SnP [P63/mmc], started as wurtzite | r2SCAN (remark: doubtful) | electronic density of states near the Fermi level (within about 0.2 eV) 0.167 states/eV per atom
Na2H2AsCl [Pm] | PBE | V/N 20.6 A^3/atom
ordered W0.5Mo0.5O3 [P4cc], -1% biaxial strain in the (001) plane | LDA (remark: doubtful: the result may have an error that comes from the set-up or the analysis) | conduction-band effective mass 0.24 m_0
double perovskite Ba2YBiO6, on the lattice of Ba2YNbO6 | PBE | lowest q = 0 optical phonon frequency ν_opt (minus sign if imaginary) -129.1 1/cm | average high-frequency dielectric constant 4.686 | n_∞ (orientational average) 2.165 | birefringence n_∥ − n_⊥ relative to the optic axis 0.000
MoTe4Br [P-1], at 1 GPa | r2SCAN+D3(BJ) | V/N 29.2 A^3/atom
layered perovskite K2NiF4 | LDA | computed band gap 1.27 eV
ordered Sn0.5Si4.5C [P3], +2% biaxial strain in the (0001) plane, other dimensions held | GFN1-xTB (tight binding) (remark: doubtful) | conduction-band effective mass 0.53 m_0
GeSSe, atomically thin sheet, +1.2% uniaxial strain in its plane, at right angles to a shortest lattice vector | HSE06 | computed band gap 0.69 eV